Computed values

At the HISS level, indium interstitial near the heterointerface of an amorphous HfO$_2$ film on amorphous In$_3$GaZn$_2$O$_8$ (2.3 Å into the amorphous In3GaZn2O8 from interface 1, bonded to 5 O at charge +3, bonded to 1 In + 4 O at charge +1) (remark: one site in one model; shallow levels aren't counted; includes a wider rearrangement of the stack) shows an equilibrium trap charge state with E$_F$ at E$_v$ of a-In$_3$GaZn$_2$O$_8$ of 3 e and a thermodynamically stable charge state for E$_F$ at the a-In$_3$GaZn$_2$O$_8$ CBM of 1 e.
According to LC-ωPBE-D3(BJ)/SMD//B3LYP-D4 with no outer waters, the aqueous conversion of [ReO3(C3H3O4)(H2O)2] (distorted octahedral, singlet, ligand bound by 1 carboxyl O, protonated at carboxyl O) to [ReO3(C3H4O4)(OH)] (trigonal bipyramidal, singlet, ligand bound by 1 carboxyl O, protonated at carboxyl O ×2) (balanced by liquid water; ligand, in any protonation state: malonate) (remark: not checked against measurements) has a ΔG° at 25 °C of -10.8 kJ/mol.
At the HSE06 on r2SCAN geometries level, an In atom (bonded to 4 O and 1 H; to 5 O without the defect; 1.83 Å from the defect) at interstitial H (charge -1; as H on metal; nearest metals Zn at 1.6 Å, In at 1.8 Å, Zn at 2.3 Å, Zn at 3.3 Å and In at 3.4 Å) in a-In-Zn-O (cation ratio In:Zn = 1:2) (remark: such values missed their lab check, which had only other elements; a learned potential made the glass; usually not the lowest form at this charge) shows a ¹¹⁵In NQCC (C_Q) of -205 MHz.
According to r2SCAN+rVV10, Zn+W co-substituted AlN in the zinc blende structure (cation site fractions: Zn 12.5%, W 4.17%) (fully relaxed, single Al$_{40}$Zn$_6$W$_2$N$_{48}$ SQS) has an ECN(N) of 3.9 and a mean bond length around N of 1.900 angstrom.